Computed values

compound & method & energy of the broken-symmetry quartet relative to the sextet [kJ/mol] \\
\hline
gaseous WBr & ωB97M(2)//PBE0-D3(BJ) & 74.5 \\
gaseous FeI3 & r2SCAN-D4//PBE0-D3(BJ) & 77.1 \\